{"formula": "hafnium vanadium silicide HfVSi", "sg": "No. 129", "xc": "SCAN", "mean atomic volume [Å^3/atom]": 16}
{"formula": "CdSe2Te3Zn4", "sg": "No. 160", "case": "-1% uniaxial strain along [1-100]", "xc": "r2SCAN", "mean atomic volume [Å^3/atom]": 27}
{"formula": "Cd5Hg2S6Se", "sg": "No. 44", "case": "+1% uniaxial strain along [100]", "xc": "PBEsol", "mean atomic volume [Å^3/atom]": 25}
{"formula": "PtTeBr2", "sg": "P21/m", "xc": "rev-vdW-DF2", "mean atomic volume [Å^3/atom]": 29}